{"compound": "monoclinic HfO2", "system": "substitutional N on the O site neighboring substitutional Y on the Hf site, charge +3, spin 1/2, on the O site with 3 Hf at a mean 2.08 Å, about C1 symmetry, nucleus: O with 1 N at 1.36 Å and 3 Hf at 2.26 to 2.36 Å, 1.36 Å from the atom with the most spin", "method": "r²SCAN on HSE06 geometries", "remark": "in a test radical the isotropic part was over 25% off the all-electron value", "isotropic part of the ¹⁷O hyperfine tensor [MHz]": -21.3, "A_dip(¹⁷O) (A∥ = A_iso + 2A_dip) [MHz]": -21.8}
{"compound": "hydroxylated α-cristobalite SiO2(101) (single silanols, 4.9 OH/nm²)", "system": "band of the umbrella of CH3 bonded to C (2 modes per cell) at the reacting site after the step O-SiMe3* + AlMe2(OiPr) → O-AlMe(OiPr)* + SiMe4 (earlier: SiMe3(NMe2) binds at O-H and loses NMe2 as HNMe2), 1.6 nm² cell", "method": "r²SCAN+rVV10", "remark": "such values missed their lab check in r2SCAN+rVV10; the product may have lower forms", "intensity-weighted centroid of the harmonic frequencies [cm⁻¹]": 1391}
{"compound": "gaseous ZrCl2(OH)", "system": "name: dichloro(hydroxo)zirconium", "method": "binary-encounter-Bethe (BEB) theory on G0W0 levels//ωB97X-D3(BJ)", "remark": "not checked against measurements", "total cross section for ionization by electron impact at 8 eV [Å²]": 0.0498, "total cross section for ionization by electron impact at 10 eV [Å²]": 0.318, "total cross section for ionization by electron impact at 12 eV [Å²]": 0.590, "total cross section for ionization by electron impact at 15 eV [Å²]": 2.61, "total cross section for ionization by electron impact at 20 eV [Å²]": 5.88, "total cross section for ionization by electron impact at 30 eV [Å²]": 9.95}
{"compound": "4H-SiC", "space_group": "P63mc", "system": "Ir on Si's site, 4H polytype, charge -1, spin 1, on the hexagonal site of Si, about Cs symmetry, nucleus: Si with 4 C at 1.85 to 1.90 Å, 3.08 Å from the atom with the most spin, mean of 2 alike", "method": "r²SCAN on HSE06 geometries", "remark": "the ground state is unsure", "integrated spin magnetization in the atom's Voronoi volume [electrons]": 0.037}
{"compound": "a free-standing (110) film of 6 cation layers cut from tetragonal (P42/nmc) Hf0.5Zr0.5O2", "system": "indexed on a 3.6 × 3.6 × 5.2 Å cell, Hf and Zr in alternate planes, with 1 × (O replaced by NH) on each face per 26 Å² cell", "method": "HSE06 on r²SCAN+rVV10 geometries", "remark": "not checked against measurements; the bare film is only metastable; it may have no barrier to the lower form; only metastable", "E_sub per O replaced by NH (referenced to the clean slab, NH3 consumed, H2O formed, negative if favored) [eV]": 0.829}
{"compound": "polar orthorhombic (Pca21) ZrO2", "system": "(011) film at -1% biaxial strain, uniform polarization reversal with oxygen crossing the cation planes, through Pbcm", "method": "GGA-PBEsol", "remark": "not checked against measurements", "polarization switching barrier [meV per formula unit]": 135.4, "spontaneous polarisation along c, taken as half the switched charge [μC/cm²]": 65.3}
{"compound": "Ge(111), with one Br on each top Ge atom", "system": "etch step (*Ge)2GeBr2 → the surface without it + GeBr2(g) (GeBr2 leaving; once the site has reacted with 1 HBr), 1.25 nm² cell", "method": "r²SCAN+rVV10", "remark": "this method missed its lab check on desorption; includes the relief of any strain from the step before; includes the strain of a crowded layer", "reaction energy to separated products [eV]": 0.40, "E_des of the gaseous product [eV]": 0.49}
{"compound": "cubic W", "space_group": "Im-3m", "system": "step along [0-11] (that of faces tilted towards (100)) on the (211) surface, unreconstructed, one layer high, from the vicinal (833) surface with terraces 10.0 Å wide, for the W atom with 13 neighbours within 3.28 Å", "method": "GGA-PBEsol", "outward relaxation perpendicular to the vicinal surface relative to the bulk-terminated position [Å]": 0.03, "mean bond-length relaxation (d − d_bulk)/d_bulk [%]": -0.6, "occupied d-band center relative to the Fermi level [eV]": -3.05}
{"compound": "Pt at the fcc Rh Σ5 (310)[001] symmetric tilt GB", "system": "one solute atom per 0.91 nm²", "method": "r²SCAN", "remark": "not checked against measurements", "free-surface segregation energy, ΔE_seg^FS, relative to substitutional solute in bulk Rh, with the solute where cleavage leaves it (negative = segregation favored) [eV]": -0.33}
{"compound": "bare, unpassivated (0001) surface of the α polymorph of Al2O3", "system": "Cl atom (in BCl2; bonded to B, and to Al of the surface) of the adsorbed product of the step BCl3 → BCl2* + Cl*, coverage 0.73 per nm²", "method": "HSE06 ΔSCF on r²SCAN+rVV10 geometries", "remark": "its lab check passed, but had no case like this; the product may have lower forms", "Cl 2p3/2 BE (vs. E_vac of the adsorbate-free surface, one-point calibration to experiment) [eV]": 207.01}
{"compound": "step HCOOH* → HCOO* + H* on DMPD-precovered Ru(10-15) (1.2 DMPD/nm²)", "system": "1.69 nm² cell, dmpd: 2,4-dimethylpentadienyl", "method": "optB88-vdW//rev-vdW-DF2", "remark": "not checked against measurements", "ΔE of reaction with adsorbates at infinite separation [eV]": -1.32}
{"compound": "β-Si3N4(0001) with 6.0 NH2 and 6.0 NH per nm²", "system": "band of the twist of NH2 bonded to Hf and Si (one mode per cell) at the reacting site after the step N-H* + Hf(NMe2)4 → N-Hf(NMe2)3* + HNMe2, 1.5 nm² cell", "method": "GGA-PBEsol", "remark": "not checked against measurements; the product may have lower forms; rough, from few k-points", "integrated IR absorption intensity per cell, summed over both in-plane polarisations [km/mol]": 110}